DFT results

ordered Hf$_{0.5}$Zr$_{0.5}$S$_{2}$, two-dimensional crystal, +1.6% uniaxial strain along a shortest lattice vector; LDA (remark: doubtful); electron effective mass m* 0.40 m_0
cubic Pb$_{2}$BiTaO$_{6}$ [Fm$\bar{3}$m]; PBE; electron effective mass m* 0.32 m_0